| formula | system | theory | summed spin population Σρ(C) [electrons] | summed spin population Σρ(Mg) [electrons] | summed spin population Σρ(Sn) [electrons] |
|---|---|---|---|---|---|
| cubic diamond (carbon) | tin–magnesium defect pair (Sn(C)–Mg(C)), +1 charge state, S = 1/2, symmetry close to Cs | HSE06 | 0.98 | 0.02 | 0.01 |